Simulation summary

[PBEsol] Ni2PtMn [P4/mmm]: enthalpy of formation = -0.20 eV atom⁻¹
[HSE06] Cu4TiMg [Cmmm, orthorhombic]: enthalpy of formation = -0.07 eV atom⁻¹
[GW (G0W0@r2SCAN)] In2Al3As2Sb3 [R3m], -4.5% biaxial strain in the (0001) plane: calculated min. direct gap = 1.217 eV
[B3LYP] Cd3HgS3Se [R3m, rhombohedral], in the unit cell of HgZn3S3Se (remark: without LO-TO splitting): highest Γ-point phonon frequency = 353 1/cm
[LDA] AuMnS2 [R-3m]: D(E) averaged from about 0.2 eV below to about 0.2 eV above E_F = 0.297 states/eV per atom, Fermi velocity averaged over the Fermi surface = 2.349 10⁵ m/s, electron spin polarization in an energy window around E_F = -68.09 %, largest atomic spin magnetic moment = 1.853 Bohr magnetons
[PBEsol] Al3Hg3S3I2Br [P31m, trigonal]: polycrystalline longitudinal sound velocity = 2.407 km s⁻¹, polycrystalline transverse sound velocity = 1.342 km s⁻¹, elastic Debye temperature θ_D = 146.4 K
[optPBE-vdW] MgCdSeTe [I212121]: enthalpy of formation = -0.82 eV atom⁻¹
[evGW0@r2SCAN] chalcopyrite ZnSiAs2 [I-42d, tetragonal]: calculated electronic band gap = 1.69 eV; vs measured: band gap = 1.7 eV (chalcopyrite, 298 K)
[PBEsol] Li2RbCsS2 [P4mm, tetragonal]: bulk modulus B = 23 GPa
[mTASK] hexagonal La2O3 [P-3m1]: calculated min. direct gap = 5.857 eV; vs measured: La2O3 (C-form, Ia-3): optical gap = 5.6 eV (film, onset of strong absorption, UV absorption edge)
[WC] SnGe5 [P3m1, trigonal], under 6 GPa pressure: D(E) averaged from about 0.2 eV below to about 0.2 eV above E_F = 0.044 states/eV per atom
[r2SCAN] Ag3Mg2Ca [P4/mmm, tetragonal]: D(E) averaged from about 0.2 eV below to about 0.2 eV above E_F = 0.367 states/eV per atom
[LAK] Mg2Na2PAs [P4mm, tetragonal] (remark: doubtful: the cell isn't fully relaxed): average electron effective mass = 0.70 m_0
[r2SCAN] PtLa2Si3 [C2, monoclinic]: cell parameter a = 6.032 Å, lattice constant b = 14.41 Å, unit cell dimension c = 4.210 Å, ρ = 7.058 g/cc, ⟨d_NN⟩ = 2.658 Å, mean Pt–neighbor distance (3 nearest neighbors) = 2.441 Å
[LDA (VWN)] In2Rh [Fm-3m, cubic]: D(E) averaged from about 0.2 eV below to about 0.2 eV above E_F = 0.525 states/eV per atom, Fermi velocity averaged over the Fermi surface = 8.313 10⁵ m/s
[r2SCAN] AlInAg2O4 [P-3m1, trigonal]: ρ = 6.816 g/cc, ⟨d_NN⟩ = 2.057 Å, cell parameter a = 3.073 Å, unit cell dimension c = 12.56 Å, mean Al-site bond distance (CN = 6) = 1.991 Å
[HSE06] CuAgV2 [P4mm, tetragonal]: D(E) averaged from about 0.2 eV below to about 0.2 eV above E_F = 0.606 states/eV per atom, Fermi velocity averaged over the Fermi surface = 3.936 10⁵ m/s
[PBEsol] Cd2Ca2Sr2As2SbP [Cm, monoclinic] (remark: doubtful): static dielectric constant ε_0 = 18.7
[r2SCAN+SOC] LaCu2HgSi [I4mm]: D(E) averaged from about 0.2 eV below to about 0.2 eV above E_F = 0.449 states/eV per atom
[r2SCAN] TaCuGeSi [P4/nmm], on the lattice of HfCuGeSi (remark: doubtful): phonon resistivity ρ_ph perpendicular to c at room temperature = 51.92 μΩ·cm, phonon-induced electrical resistivity in the c direction at room temperature = 136.7 μΩ·cm, electron-phonon mass enhancement parameter λ = 0.257, electron mean free path at room temperature = 7.429 nm
[RS-DDH] YScInN3 [Imm2]: calculated electronic band gap = 2.02 eV
[HSE06] MoC [P21/m, monoclinic]: calculated electronic band gap = 0.00 eV; vs measured: MoC (phase not stated): band gap = 0 eV (a metal, no gap)
[SevenNet-0 (machine-learned potential)] GaCuNiLa [R3m, rhombohedral]: average volume per atom = 18.9 Å^3/atom
[PET-OMAD-S (machine-learned potential)] BiVNbTi [I4/mmm, tetragonal], +0.5% (100) biaxial strain (remark: without LO-TO splitting): highest Γ-point phonon frequency = 236 1/cm
[HSE06] CoPtHf4 [P4/mmm, tetragonal]: average volume per atom = 19.0 Å^3/atom
[HSE06] Al3Fe2Mn [P4/mmm, tetragonal] (remark: doubtful: it relaxed to a cell whose proportions differ from the given one's by over 8%): total magnetic moment per atom = 1.35 μ_B/atom
[HISS] Al2Hf3B4 [R32, rhombohedral], ε_[1-100] = -0.8%, uniaxial: calculated electronic band gap = 0.00 eV
[LDA] VMoP [P-62m, hexagonal], in the unit cell of NbVP: D(E) averaged from about 0.2 eV below to about 0.2 eV above E_F = 0.914 states/eV per atom
[LMBJ] ZnSiN2 [R3m]: average electron effective mass = 0.30 m_0
[PBEsol] PbSnGe4S2Te4 [Cm, monoclinic]: ρ = 6.385 g/cc, ⟨d_NN⟩ = 2.791 Å, cell parameter a = 21.96 Å, lattice constant b = 4.145 Å, unit cell dimension c = 7.195 Å, β angle of the conventional unit cell = 109.0 °
[SevenNet-0 (machine-learned potential)] Al2NaKSi2 [P4mm, tetragonal]: enthalpy of formation = -0.13 eV atom⁻¹
[PBEsol] CsRbGeCl4 [I4mm], +2% uniaxial strain along [110] (remark: without LO-TO splitting): highest Γ-point phonon frequency = 203 1/cm